Calculated properties

## Ti(N(CH3)2)Cl adsorbed on Si-terminated C49-TiSi2(021) (axes a < c < b)
rev-vdW-DF2 results
shortest bond from adsorbate Ti to surface Si: 2.55 Å
shortest bond from adsorbate Ti to surface Ti: 2.87 Å
shortest bond from adsorbate N to surface Si: 1.85 Å
Ti-N bond length within the adsorbate: 2.16 Å
C-N bond length within the adsorbate: 1.48 Å
Ti-Cl bond length within the adsorbate: 2.25 Å

## Ti(CH3NCH2)(N(CH3)2)3 adsorbed on Si-terminated TiSi(210) (axes b < c < a)
rev-vdW-DF2 results
shortest bond from adsorbate Ti to surface Si: 2.75 Å
shortest bond from adsorbate Ti to surface Ti: 3.29 Å
shortest bond from adsorbate C to surface Si: 2.17 Å
shortest bond from adsorbate C to surface Ti: 2.41 Å
shortest bond from adsorbate H to surface Ti: 2.04 Å
shortest bond from adsorbate N to surface Ti: 2.11 Å